Calculated properties

| Compound | Symmetry | System | Theory | Result | lab value |
|---|---|---|---|---|---|
| Nb2AsP | Cm | - | GGA-PBEsol | V/N 16 Å3/atom | - |
| ScGaAl₂O₆ | R3, #146 | biaxial ε_∥ = +1.2%, (101̄0) plane | CHGNet 0.3.0 (machine-learned potential) | elastic strain energy 2.547 meV per atom; average in-plane stress (σ_xx + σ_yy)/2 (tensile > 0) 3.307 GPa | - |
| InAlN₂ | P3m1, #156 | - | GGA-PBE | harmonic mean of the directional hole effective masses 0.425 m_e | - |
| SrPbTi₂O₆ | I4mm, #107 | in the unit cell of BaSrTi₂O₆ | PBEsol0 | computed bandgap energy 4.2 eV | Pb0.5Sr0.5TiO3 (alloy): optical gap 3.55 eV (film) |